compound  symmetry  system  theory  remark  result
niobium trisulfide-I  -  Bi_Nb (site 1 of 2), 1 in 8  OFR2  doubtful: it includes the strain energy of another functional's geometry  substitution energy 3.33 eV
Rb2K2Mg4Bi3Sb  I4mm  -  r²SCAN  -  K0 22 GPa
Pb8SSe7  Pmmm  neutral S-on-Se antisite (site 3 of 4), 32-atom cell, from the pure elements  PET-OMAD-S (machine-learned potential)  -  defect formation enthalpy ΔHf 0.02 eV
V2MoCr  Fm-3m  (110) surface, 10.5 Å film  MS0  -  electron work function 4.66 eV